First-principles data

8-formula-unit perovskite BaZrO3 cell containing 2 Gd in place of Ba and 1 vacant Ba site, lowest-energy supercell configuration found, free of stress, orthorhombic Pmm2, pseudocubic cell edges a ≤ b ≤ c
functional: DFT (PBEsol)
remark: the same calculation in r2SCAN+rVV10 missed its lab check; the cell is polar, so this may be a frozen ferroelectric's response
frequency of the soft mode polarized along a: 232 cm^-1
polar soft-mode frequency ω_SM along b: 199 cm^-1
soft phonon frequency for polarization along c: 137 cm^-1
Δε_soft/ε_ion along a: 0.21
relative weight of the soft mode in the phonon part of the permittivity (E ∥ b): 0.11
fractional soft-mode contribution to ε_ion along c: 0.11

monoclinic (P21/c) Hf0.5Zr0.5O2 with Mg on 3.12% of the cation sites, compensating vacancies on 1.56% of the O sites and uncompensated vacancies on 1.56% of the O sites, stress-free, one quasi-random Zr16Hf15MgO62 cell
functional: r²SCAN+rVV10
effective number of nearest neighbors of O: 3.4
mean interatomic distance from O to its bonded neighbors: 2.130 Å

EtCpH adsorbed on Al/Ru-terminated RuAl(110), EtCpH: 1-ethylcyclopentadiene
functional: detailed balance with unit sticking on r²SCAN+rVV10//rev-vdW-DF2
remark: the same calculation in rev-vdW-DF2 missed its lab check on binding energies; the slab's lower magnetic state isn't used
log10 k_des (s⁻¹) at 200 °C: -6.1
log10 k_des (s⁻¹) at 300 °C: -1.8
log10 k_des (s⁻¹) at 400 °C: 1.3

the reaction RhCl3* → RhCl2* + Cl* on Si-terminated MnP-type RhSi(011) (axes b < a < c) precovered with 12.6 Si per nm², 1.58 nm² cell
functional: harmonic transition-state theory on rev-vdW-DF2
remark: this method missed its lab check on clean surfaces' barriers; the surface itself rearranges; the layer rearranges into a higher form than its reference, and a lower one may exist; it may split as it lands; the search may have missed a lower arrangement of the layer; only an estimate, as no saddle converged; may be too fast, as any rise to the separated fragments isn't counted
log₁₀ of the forward rate constant k_f (s⁻¹) at 200 °C: 8.1
log₁₀ of the forward rate constant k_f (s⁻¹) at 300 °C: 8.8
log₁₀ of the forward rate constant k_f (s⁻¹) at 400 °C: 9.3

reaction ScCp2Cl* → ScCp2* + Cl* on Al/Sc-terminated Al3Sc(111) precovered with 6.9 Cl per nm², lateral cell area: 2.03 nm²
functional: harmonic transition-state theory on optB88-vdW//rev-vdW-DF2
remark: the same calculation in rev-vdW-DF2 missed its lab check on clean surfaces' barriers; an adsorbed state may be short-lived; the barrier may be too high, as the path starts above the reactants' lowest state; may be too fast, as any rise to the separated fragments isn't counted
log₁₀ of the forward rate constant k_f (s⁻¹) at 200 °C: 1.7
log₁₀ of the forward rate constant k_f (s⁻¹) at 300 °C: 3.4
log₁₀ of the forward rate constant k_f (s⁻¹) at 400 °C: 4.6

Al2O3/GaN(0001) interface, O atom (bonded to 3 Al at 1.81 to 1.88 Å; 5.4 Å from the defect's centre; 3.2 Å into the amorphous Al2O3 from the interface at the Ga face (0001) of GaN) at an O vacancy (charge 0; 1.1 Å into the amorphous Al2O3 from the interface at the Ga face (0001) of GaN) in a stack
functional: PBEsol ΔSCF on HSE06 geometries
remark: atoms' shifts narrowly missed their lab check; one small model of the interface; the glass has partly ordered
core-hole screening contribution to the O 1s shift with respect to the same atom in the absence of the defect: 0.02 eV

anatase TiO2 in I41/amd, Zn on Ti's site, charge -1, spin 1/2, about C2v symmetry, nucleus: Zn with 6 O at 2.01 to 2.21 Å, part of the defect, 2.21 Å from the atom with the most spin
functional: hybrid DFT (HSE06)
remark: this charge is never the stable one; the isotropic part lacks core polarization
⁶⁷Zn isotropic hyperfine interaction A_iso: -5.87 MHz
⁶⁷Zn dipolar hyperfine coupling T (A∥ = a_iso + 2T): -0.55 MHz

cubic SiC (100) in F-43m, 19.6 Å slab, relaxed in the 1×1 cell, cut between atomic planes 1.09 Å apart, with Si outermost on one side and C on the other, on the side cut with C outermost, for the outermost Si atom
functional: DFT (r2SCAN)
remark: may depend on the slab's thickness
out-of-plane displacement Δz from the bulk site (positive outward): 1.39 Å
displacement parallel to the surface from the ideal bulk site: 2.18 Å
Bader effective charge Q: 1.27 e
shortest silicon-carbon distance: 1.913 Å

V_C close to the interface between nitrided SiO2 and the polar faces of 4H-SiC, 6.4 Å into the 4H-SiC from interface 1, the Si face, (0001), of 4H-SiC against nitrided SiO2, at a site bonded to 4 Si
functional: DFT (r2SCAN)
remark: one site in one model; shallow levels aren't counted
most stable defect charge state at the valence-band edge of 4H-SiC: 2 e
stable charge state at the CBM of 4H-SiC: -2 e

0.5 ML O(3-fold hollow)/W(110)-(2×1), surface W atom (bonded to O and 10 W, and to O of the adsorbate; 1.0 Å below the adsorbate-free surface's top heavy atom; one of 2 alike) beside the adsorbed product of the step MoO2Cl2 → MoO2Cl* + Cl*, adsorbed at an areal density of 0.88/nm²
functional: r²SCAN+rVV10
remark: the product may have lower forms
d(W–O): 2.12 Å
minimum bond distance r_min(W–W): 2.64 Å
longest W-W bond distance: 3.31 Å
W–O bond length to the adsorbate: 2.04 Å

the aqueous cleavage of the Si-O bond of SiF3-OSiH3 (a cluster model of SiO2) by OH⁻, 4 further explicit waters, etchant at 1 mol/L, associative path
functional: ωB97M-V/C-PCM//B3LYP-D4
remark: this method missed its lab check
free-energy difference at 25 °C (fifth transition state, with Si–O cleavage, minus separated reactants): -31.4 kJ mol⁻¹
Gibbs free energy of the product complex relative to the separated reactants at 25 °C: -69.9 kJ mol⁻¹

wurtzite ZnO, gold substituting for zinc, lowest-energy configuration for each charge state
functional: hybrid DFT (HSE06)
remark: it may have changed its form; not checked against measurements
thermodynamic transition level ε(+1/0) relative to the valence band maximum under -2% biaxial strain in the (001) plane: 0.781 eV

α-cristobalite SiO2(101) with 4.9 single silanols per nm², band of the O-H stretch of OH bonded to Al and Si (mixed with the O-H stretch of weakly hydrogen-bonded OH bonded to Si; one mode per cell) at the reacting site after the step O-SiMe3* + Al2Me6 → O-Al2Me5* + SiMe4 (earlier: SiMe3(NMe2) binds at O-H and loses NMe2 as HNMe2), 1.6 nm² cell
functional: r²SCAN+rVV10
remark: the product may have lower forms
d_avg of the bonds involved in the stretching mode: 0.968 Å
Cartesian interatomic force constant along the bond: 47.4 eV/Å²

EtOH adsorbed on bare tetragonal W2N(001), of the β-Mo2N type, undissociated, 0.68 molecules/nm²
functional: r²SCAN+rVV10
remark: the surface is metastable, as it has a lower form
q_ads (Bader, net): -0.03 e
change in work function on adsorption (ΔΦ): -0.62 eV

chlorinated m-HfO2(-111), Cl areal density 9.2 × 10¹⁴ cm⁻², top Hf atom (originally bonded to 4 O and 3 Cl) carrying 2 CH3COO (the surface has 2 Cl fewer), A = 1.31 nm² per surface cell
functional: r²SCAN+rVV10
remark: includes the strain of a crowded layer
Bader charge q of the hafnium atom: 2.64 e
summed ligand Bader charge: -1.35 e
outward displacement Δz of the hafnium atom: 2.36 Å
length of the shortest bond between Hf and a surface atom: 2.05 Å
number of unbroken bonds between the Hf atom and the surface: 3

bare Al(111) surface, ordered monolayer of the carboxylic acid C7H6O2 (R-COOH → RCOO* + ½ H2, R = phenyl), grafting density 3.63 molecules/nm², 1 per simulation cell
functional: r²SCAN+rVV10 on rev-vdW-DF2 geometries
remark: not checked against measurements
work function of the unfunctionalized surface: 4.17 eV